First-principles data

| Formula | Functional | Energy above the quartz form [kJ/mol per T] |
|---|---|---|
| SiO$_2$ with TON topology at a temperature of 270 K and a pressure of 1 bar | PBE-D3(BJ) | 7.45 |